crystal & symmetry & system & theory & electron work function [eV] \\
\hline
V2Al (103) & I4/mmm, tetragonal & - & r2SCAN meta-GGA & 4.43 \\
B2 TiNi & Pm-3m & (110) surface, no spin & r2SCAN meta-GGA & 4.01 \\
Cu3Ga (111) & Pm-3m, cubic & - & r2SCAN meta-GGA & 4.83 \\
Co2Al3 & P-3m1 & (11-20) surface & r2SCAN meta-GGA & 4.55 \\
B33 ZrPd (001) & - & - & r2SCAN meta-GGA & 3.93 \\
MgPd2Al2 & P-3m1 & (11-20) surface & r2SCAN meta-GGA & 4.23 \\
B2 ruthenium monoaluminide (310) & - & - & r2SCAN meta-GGA & 4.18 \\
Y3Pb & Pm-3m & (111) surface & r2SCAN meta-GGA & 3.47 \\